DFT results

Calculations on an O atom (bonded to 2 Ga and 1 Zn; 3.49 Å from the defect) at interstitial H (charge +1; as a hydroxyl; nearest metals In at 2.3 Å, Zn at 2.4 Å, Zn at 2.4 Å, Ga at 2.7 Å and In at 2.8 Å) in amorphous InGaZnO4 (cooled at 3 K/ps) with HSE06 on r2SCAN geometries (remark: such values missed their lab check; a learned potential made the glass; includes a lasting rearrangement of the glass) yield a quadrupole coupling C_Q of ¹⁷O of 4.83 MHz.